Formula & Symmetry & Case & Theory & Remark & Result \\
\hline
PbCuAsO4 & No. 13 & temperature: 300 & Boltzmann equation in r²SCAN+U+rVV10 & - & Tr(κph)/3 at room temperature from the phonon Boltzmann equation at the r2SCAN+U level 1.87 W/(m K); lattice thermal conductivity along the least conductive direction at room temperature (BTE, r2SCAN+U) 1.54 W/(m K); lattice thermal conductivity anisotropy κ_max/κ_min at room temperature (r2SCAN+U, BTE) 1.53; mean fractional linewidth ⟨Γ/ω⟩ at room temperature from the r2SCAN+U phonon Boltzmann equation 3.27 %; wave-like tunneling fraction of the lattice thermal conductivity at room temperature from the Boltzmann transport equation with r2SCAN+U 10.95 % \\
NiGeO3 & No. 148 & temperature: 300 & Boltzmann equation in r²SCAN+U & without scattering by spins & Tr(κph)/3 at room temperature from the phonon Boltzmann equation at the r2SCAN+U level 18.06 W/(m K); lattice thermal conductivity along the least conductive direction at room temperature (BTE, r2SCAN+U) 16.45 W/(m K); lattice thermal conductivity anisotropy κ_max/κ_min at room temperature (r2SCAN+U, BTE) 1.15 \\
ilmenite-type nickel titanate & - & temperature: 300, grain: 1 & Boltzmann equation in r²SCAN+U & without scattering by spins & Tr(κph)/3 at room temperature from the phonon Boltzmann equation at the r2SCAN+U level 12.18 W/(m K); lattice thermal conductivity along the least conductive direction at room temperature (BTE, r2SCAN+U) 11.99 W/(m K); lattice thermal conductivity anisotropy κ_max/κ_min at room temperature (r2SCAN+U, BTE) 1.05; κl,avg (grain size 1 nm, 300 K, BTE/r2SCAN+U) 1.25 W/(m K) \\
Cr4SnS8 & F-43m & temperature: 300 & Boltzmann equation in r²SCAN+U & without scattering by electrons or spins & Tr(κph)/3 at room temperature from the phonon Boltzmann equation at the r2SCAN+U level 13.89 W/(m K); lattice thermal conductivity along the least conductive direction at room temperature (BTE, r2SCAN+U) 13.89 W/(m K); lattice thermal conductivity anisotropy κ_max/κ_min at room temperature (r2SCAN+U, BTE) 1.00 \\
BaNi2F6 & Pnma & temperature: 300, grain: 20 & Boltzmann equation in r²SCAN+U & without scattering by spins & Tr(κph)/3 at room temperature from the phonon Boltzmann equation at the r2SCAN+U level 2.71 W/(m K); lattice thermal conductivity along the least conductive direction at room temperature (BTE, r2SCAN+U) 2.23 W/(m K); lattice thermal conductivity anisotropy κ_max/κ_min at room temperature (r2SCAN+U, BTE) 1.45; average lattice thermal conductivity at room temperature for a grain size of 20 nm (r2SCAN+U) 1.5 W/(m K) \\
NaGaW2O8 & No. 15 & temperature: 300 & Boltzmann equation in r²SCAN+U & - & Tr(κph)/3 at room temperature from the phonon Boltzmann equation at the r2SCAN+U level 4.52 W/(m K); lattice thermal conductivity along the least conductive direction at room temperature (BTE, r2SCAN+U) 2.50 W/(m K); lattice thermal conductivity anisotropy κ_max/κ_min at room temperature (r2SCAN+U, BTE) 2.96; mean fractional linewidth ⟨Γ/ω⟩ at room temperature from the r2SCAN+U phonon Boltzmann equation 1.94 %; wave-like tunneling fraction of the lattice thermal conductivity at room temperature from the Boltzmann transport equation with r2SCAN+U 10.18 % \\
LaMoO3 & No. 62 & temperature: 300, grain: 50 & Boltzmann equation in r²SCAN+U & without scattering by spins & Tr(κph)/3 at room temperature from the phonon Boltzmann equation at the r2SCAN+U level 5.23 W/(m K); lattice thermal conductivity along the least conductive direction at room temperature (BTE, r2SCAN+U) 4.99 W/(m K); lattice thermal conductivity anisotropy κ_max/κ_min at room temperature (r2SCAN+U, BTE) 1.09; average lattice thermal conductivity at room temperature for a grain size of 50 nm (r2SCAN+U) 3.0 W/(m K) \\
Y2MnFeO6 & No. 14 & temperature: 300 & Boltzmann equation in r²SCAN+U & without scattering by spins & Tr(κph)/3 at room temperature from the phonon Boltzmann equation at the r2SCAN+U level 5.82 W/(m K); smallest principal value of the r2SCAN+U lattice thermal conductivity tensor at room temperature 5.49 W/(m K); r2SCAN+U anisotropy ratio (max/min) of the lattice thermal conductivity at room temperature 1.1 \\
double perovskite Ba2NiMoO6 & Fm-3m & temperature: 300, grain: 50 & Boltzmann equation in r²SCAN+U & without scattering by spins & Tr(κph)/3 at room temperature from the phonon Boltzmann equation at the r2SCAN+U level 6.58 W/(m K); lattice thermal conductivity along the least conductive direction at room temperature (BTE, r2SCAN+U) 6.58 W/(m K); lattice thermal conductivity anisotropy κ_max/κ_min at room temperature (r2SCAN+U, BTE) 1.00; average lattice thermal conductivity at room temperature for a grain size of 50 nm (r2SCAN+U) 3.8 W/(m K) \\
Fe2WO6 & No. 136 & temperature: 300 & Boltzmann equation in r²SCAN+U & without scattering by spins & Tr(κph)/3 at room temperature from the phonon Boltzmann equation at the r2SCAN+U level 7.19 W/(m K); smallest principal value of the r2SCAN+U lattice thermal conductivity tensor at room temperature 6.74 W/(m K); r2SCAN+U anisotropy ratio (max/min) of the lattice thermal conductivity at room temperature 1.1 \\
CuTi2O5 & C2/c & temperature: 300, grain: 1 & Boltzmann equation in r²SCAN+U & without scattering by spins & Tr(κph)/3 at room temperature from the phonon Boltzmann equation at the r2SCAN+U level 5.44 W/(m K); lattice thermal conductivity along the least conductive direction at room temperature (BTE, r2SCAN+U) 4.76 W/(m K); lattice thermal conductivity anisotropy κ_max/κ_min at room temperature (r2SCAN+U, BTE) 1.41; κl,avg (grain size 1 nm, 300 K, BTE/r2SCAN+U) 1.69 W/(m K) \\
Cu2CoSiO5 & C2/c & temperature: 300 & Boltzmann equation in r²SCAN+U & without scattering by spins & Tr(κph)/3 at room temperature from the phonon Boltzmann equation at the r2SCAN+U level 1.84 W/(m K); smallest principal value of the r2SCAN+U lattice thermal conductivity tensor at room temperature 1.30 W/(m K); r2SCAN+U anisotropy ratio (max/min) of the lattice thermal conductivity at room temperature 2.02 \\
CaMn6SiO12 & No. 142 & temperature: 300 & Boltzmann equation in r²SCAN+U & without scattering by spins & Tr(κph)/3 at room temperature from the phonon Boltzmann equation at the r2SCAN+U level 3.20 W/(m K); smallest principal value of the r2SCAN+U lattice thermal conductivity tensor at room temperature 3.11 W/(m K); lattice thermal conductivity anisotropy κ_max/κ_min at room temperature (r2SCAN+U, BTE) 1.09 \\
Ca2TaMoO6 & No. 14 & temperature: 300, grain: 50 & Boltzmann equation in r²SCAN+U & without scattering by spins & Tr(κph)/3 at room temperature from the phonon Boltzmann equation at the r2SCAN+U level 6.42 W/(m K); lattice thermal conductivity along the least conductive direction at room temperature (BTE, r2SCAN+U) 6.13 W/(m K); lattice thermal conductivity anisotropy κ_max/κ_min at room temperature (r2SCAN+U, BTE) 1.10; average lattice thermal conductivity at room temperature for a grain size of 50 nm (r2SCAN+U) 3.7 W/(m K) \\
Al2VO5 & No. 15 & temperature: 300, grain: 50 & Boltzmann equation in r²SCAN+U & without scattering by spins & Tr(κph)/3 at room temperature from the phonon Boltzmann equation at the r2SCAN+U level 14.30 W/(m K); lattice thermal conductivity along the least conductive direction at room temperature (BTE, r2SCAN+U) 13.28 W/(m K); lattice thermal conductivity anisotropy κ_max/κ_min at room temperature (r2SCAN+U, BTE) 1.19; average lattice thermal conductivity at room temperature for a grain size of 50 nm (r2SCAN+U) 7.5 W/(m K) \\
NiTeO4 & No. 14 & temperature: 300, grain: 20 & Boltzmann equation in r²SCAN+U & without scattering by spins & Tr(κph)/3 at room temperature from the phonon Boltzmann equation at the r2SCAN+U level 19.56 W/(m K); lattice thermal conductivity along the least conductive direction at room temperature (BTE, r2SCAN+U) 15.87 W/(m K); lattice thermal conductivity anisotropy κ_max/κ_min at room temperature (r2SCAN+U, BTE) 1.63; κl,avg (grain size 20 nm, 300 K, BTE/r2SCAN+U) 6.39 W/(m K) \\
SnVO4 & No. 109 & temperature: 300 & Boltzmann equation in r²SCAN+U & without scattering by spins & Tr(κph)/3 at room temperature from the phonon Boltzmann equation at the r2SCAN+U level 4.51 W/(m K); smallest principal value of the r2SCAN+U lattice thermal conductivity tensor at room temperature 4.30 W/(m K); lattice thermal conductivity anisotropy κ_max/κ_min at room temperature (r2SCAN+U, BTE) 1.15 \\
MnVO4 & No. 63 & temperature: 300 & Boltzmann equation in r²SCAN+U & without scattering by spins & Tr(κph)/3 at room temperature from the phonon Boltzmann equation at the r2SCAN+U level 6.44 W/(m K); smallest principal value of the r2SCAN+U lattice thermal conductivity tensor at room temperature 5.18 W/(m K); lattice thermal conductivity anisotropy κ_max/κ_min at room temperature (r2SCAN+U, BTE) 1.37 \\
V3Si2O8 & No. 64 & - & Boltzmann equation in r²SCAN+U+rVV10 & without scattering by spins & Tr(κph)/3 at room temperature from the phonon Boltzmann equation at the r2SCAN+U level 13.33 W/(m K); r²SCAN+rVV10+U κl,avg at room temperature and grain size d = 20 nm 4.29 W/(m K) \\
VSCl & C2/m & temperature: 300 & Boltzmann equation in r²SCAN+U+rVV10 & without scattering by spins & Tr(κph)/3 at room temperature from the phonon Boltzmann equation at the r2SCAN+U level 11.74 W/(m K); lattice thermal conductivity along the least conductive direction at room temperature (BTE, r2SCAN+U) 1.46 W/(m K); lattice thermal conductivity anisotropy κ_max/κ_min at room temperature (r2SCAN+U, BTE) 14.33 \\
Sc2MoO6 & P321 & temperature: 300 & Boltzmann equation in r²SCAN+U & - & Tr(κph)/3 at room temperature from the phonon Boltzmann equation at the r2SCAN+U level 2.94 W/(m K); lattice thermal conductivity along the least conductive direction at room temperature (BTE, r2SCAN+U) 2.88 W/(m K); lattice thermal conductivity anisotropy κ_max/κ_min at room temperature (r2SCAN+U, BTE) 1.06; mean fractional linewidth ⟨Γ/ω⟩ at room temperature from the r2SCAN+U phonon Boltzmann equation 3.70 %; wave-like tunneling fraction of the lattice thermal conductivity at room temperature from the Boltzmann transport equation with r2SCAN+U 25.00 % \\